Calculated properties

Task: estimate the PBE+D3(BJ) result for monoclinic ordered Sn0.25Ge0.25Si0.5O2 (C2).
Answer: enthalpy of formation -2.04 eV/atom

Task: estimate the rev-vdW-DF2 result for a Sn-for-Ti substitution (Sn_Ti) in monoclinic ordered Zr0.5Ti0.5Se1.5Te0.5 (Pm) (1 in 4).
Answer: substitutional energy 2.69 eV

Task: estimate the optB88-vdW result for As substituting for S in Nb2SSe3 (P3m1) (1 in 4).
Answer: density of electronic states g(E) within roughly 0.4 eV on either side of the Fermi level 0.665 states/eV per atom

Task: estimate the DFT-LDA result for As substituting for S (next to 1 Be and 3 Zn) in Mg2BeZn2S5 (R3m) (1 in 20) (remark: doubtful: it includes the strain energy of another functional's geometry).
Answer: substitutional energy 3.18 eV